First-principles data

* substrate-free HfO2 film 5 cation layers thick, cut parallel to the (-111) plane of the monoclinic P21/c crystal, with 3 H2O taken up on each face per 44 Å² cell: one-shot HSE06 on r2SCAN+rVV10 orbitals and geometries (remark: not checked against measurements; sensitive to the arrangement of H; the k-mesh can miss a band edge) ionisation energy (mean of both faces) 6.84 eV, EA (average of both surfaces) 1.04 eV, theoretical E_g (counting any surface states) 5.80 eV
* substrate-free Hf0.5Zr0.5O2 film with a thickness of 6 cation layers, cut parallel to the (001) plane of the polar Pca21 crystal, polar axis c, Hf and Zr in alternate planes, at -3% biaxial strain, bare, faces named by its polarization as cut: one-shot HSE06 on r2SCAN+rVV10 orbitals and geometries (remark: not checked against measurements; the film left that phase as it relaxed, and what it became depends on the search; the k-mesh can miss a band edge) ionization potential of the positively poled surface 8.57 eV, ionization energy of the negative polar surface 8.57 eV, EA of the positively polarized surface 3.11 eV, EA (negative polar face) 3.11 eV, theoretical E_g (counting any surface states) 5.47 eV
* (100) slab in vacuum with 6 cation layers cleaved from bulk θ-Al2O3 (space group C2/m), indexed on a 11.8 × 2.9 × 5.6 Å cell, 2×1 cell, with 2 HCl taken up on each face per 33 Å² cell: one-shot HSE06 on r2SCAN+rVV10 orbitals and geometries (remark: not checked against measurements; some molecules are loosely bound and turn easily; sensitive to the arrangement of H; the k-mesh can miss a band edge) ionisation energy (mean of both faces) 9.01 eV, EA (average of both surfaces) 3.38 eV, theoretical E_g (counting any surface states) 5.62 eV
* a free-standing (100) film of 6 cation layers cut from polar orthorhombic (Pca21) HfO2, polar axis c, 1×2 cell, bare, doped with 1 Al for Hf and 1 interstitial H per 51 Å² cell, dopants in the outermost cation layer: one-shot HSE06 on r2SCAN+rVV10 orbitals and geometries (remark: not checked against measurements; the doped film is only metastable; the k-mesh can miss a band edge) IE (dopant-side face) 8.31 eV, ionization energy (IE) on the side opposite the dopants 8.45 eV, electron affinity (EA) at the face closest to the dopants 2.76 eV, E_EA at the face opposite the dopant side 2.89 eV, theoretical E_g (counting any surface states) 5.56 eV
* free-standing (100) film of 6 cation layers cut from body-centred tetragonal (P42/mnm) AlN, indexed on a 5.3 × 5.3 × 3.1 Å cell, bare: HSE06 on r2SCAN+rVV10 geometries (remark: not checked against measurements; the k-mesh can miss a band edge) ionisation energy (mean of both faces) 6.32 eV, EA (average of both surfaces) 1.88 eV, theoretical E_g (counting any surface states) 4.44 eV
* a free-standing (100) film of 6 cation layers cut from polar orthorhombic (Pca21) Hf0.5Zr0.5O2, polar axis c, Hf and Zr in alternate planes, 1×2 cell, bare, doped with 2 Y for Hf and 1 O vacancy per 51 Å² cell, dopants in the outermost cation layer at the face with the lower vacuum level before doping: one-shot HSE06 on r2SCAN+rVV10 orbitals and geometries (remark: not checked against measurements; the doped film is only metastable; the k-mesh can miss a band edge) ionisation energy (face with the higher vacuum level before doping) 8.36 eV, ionisation energy (face with the lower vacuum level before doping) 6.95 eV, electron affinity (face with the higher vacuum level before doping) 3.39 eV, electron affinity (face with the lower vacuum level before doping) 1.98 eV, theoretical E_g (counting any surface states) 4.97 eV
* substrate-free ZrO2 film with a thickness of 4 cation layers, cut parallel to the (111) plane of the polar Pca21 crystal, polar axis c, 1×2 cell, with 1 × (O²⁻ added on the positive face and O²⁻ taken off on the negative face) per 92 Å² cell: one-shot HSE06 on r2SCAN+rVV10 orbitals and geometries (remark: this method missed its lab check; the k-mesh can miss a band edge) bulk-referenced IP on the positive side of the polarization 8.11 eV, ionization energy from the bulk VBM at the negative polar surface 7.88 eV
* self-supporting (101)-cut sheet of tetragonal anatase (I41/amd) TiO2 made up of 4 layers of cations, 2×1 cell, with 1 H2O taken up on each face per 39 Å² cell: r2SCAN+rVV10 (remark: not checked against measurements; sensitive to the arrangement of H; the k-mesh can miss a band edge) ionisation energy (mean of both faces) 7.13 eV, EA (average of both surfaces) 4.46 eV, theoretical E_g (counting any surface states) 2.68 eV
* a free-standing (101) film of 6 cation layers cut from tetragonal (P42/nmc) HfO2, indexed on a 3.6 × 3.6 × 5.2 Å cell, 1×2 cell, bare, doped with 2 Y for Hf and 1 O vacancy per 89 Å² cell, dopants in the outermost cation layer: r2SCAN+rVV10 (remark: not checked against measurements; the doped film is only metastable; the k-mesh can miss a band edge) IE (dopant-side face) 7.05 eV, ionization energy (IE) on the side opposite the dopants 7.19 eV, electron affinity (EA) at the face closest to the dopants 2.13 eV, E_EA at the face opposite the dopant side 2.27 eV, theoretical E_g (counting any surface states) 4.92 eV
* unsupported (001) nanosheet of 7 cation layers taken from the Pbcn polymorph of SnO2 (isostructural with α-PbO2), indexed on a 4.7 × 5.7 × 5.2 Å cell, bare: one-shot HSE06 on r2SCAN+rVV10 orbitals and geometries (remark: not checked against measurements; the k-mesh can miss a band edge) ionisation energy (mean of both faces) 8.42 eV
* a free-standing (101) film of 6 cation layers cut from tetragonal (P42/nmc) Hf0.5Zr0.5O2, indexed on a 3.6 × 3.6 × 5.2 Å cell, Hf and Zr in alternate planes, bare, doped with 1 Ge for Hf per 45 Å² cell, dopants in the second cation layer: r2SCAN+rVV10 (remark: not checked against measurements; the k-mesh can miss a band edge) IE (dopant-side face) 7.23 eV, ionization energy (IE) on the side opposite the dopants 7.15 eV, electron affinity (EA) at the face closest to the dopants 2.90 eV, E_EA at the face opposite the dopant side 2.82 eV, theoretical E_g (counting any surface states) 4.33 eV